alpha-quartz SiO<sub>2</sub>, germanium-on-silicon substitution complexed with a magnesium-on-silicon substitution; DFT-HSE06 (remark: the host may rearrange around Mg_Si(0)); binding energy (positive if they attract) (Ge_Si(0) + Mg_Si(0) → Ge_Si–Mg_Si(0)) 0.23 eV